{"formula": "Pt4SiHf3", "sg": "Pm", "xc": "PET-MAD-S 1.6 (machine-learned potential)", "remark": "without LO-TO splitting", "top optical phonon [cm⁻¹]": 355}
{"formula": "K3Li3PAs", "sg": "R3m", "case": "+1.6% biaxial strain in the (0001) plane", "xc": "PET-MAD-S 1.6 (machine-learned potential)", "energy relative to the unstrained cell [meV/atom]": 1.611, "mean in-plane stress, positive in tension [GPa]": 0.570}